Simulation summary

formula, space group, method, calculated electronic band gap [eV], experiment
β-Si3N4, P63/m, PBE+D3(BJ), 4.19, Si3N4 (amorphous): band gap 5.0 eV (298 K)